DFT results

[LDA] Al4Se3S3 (P1): calculated band gap = 2.0 eV
[r²SCAN] KSrRhH6 (F-43m), under biaxial strain of +1% in the (110) plane: atomic volume = 13 Å^3/atom
[PBEsol+SOC] Pd2CuAl4 (P4/mmm) (remark: doubtful: it includes the strain energy of another functional's geometry): ΔE_f = -0.6 eV atom⁻¹
[PBEsol] Hg3PbSe4 (P-43m) (remark: doubtful): m_e* = 0.42 m_e
[sX-LDA] HgPbS (Pmn2_1): atomic volume = 29 Å^3/atom
[rMS-RPBEl] Ta3In (P4/mmm), +2.4% uniaxial strain along [001], other dimensions held: N(E) within ~0.2 eV of E_F = 0.536 states/eV per atom, mean Fermi velocity ⟨v_F⟩ = 3.869 10⁵ m/s, ΔE vs. the undeformed cell = 6.365 meV atom⁻¹, stress along the uniaxial loading direction (positive for tension) = 4.650 GPa
[AM05] WCu4 (R-3m): N(E) within ~0.2 eV of E_F = 0.425 states/eV per atom
[SevenNet-0 (machine-learned potential)] KRuF6 (P312): bulk modulus = 11 GPa
[PBEsol] FeCd2Ag (P4/mmm), +2% biaxial strain in the (001) plane: net spin moment = 0.6 μB/atom
[r²SCAN] HfSi3O8 (C2/m): atomic volume = 9 Å^3/atom
[r²SCAN] Al2NP (P3m1), under biaxial strain of -1% in the (0001) plane (remark: without LO-TO splitting): maximum zone-center phonon frequency (no LO-TO splitting) = 749 cm^-1
[PBEsol] TiWGe (I4mm): Debye temperature (elastic) = 409.2 K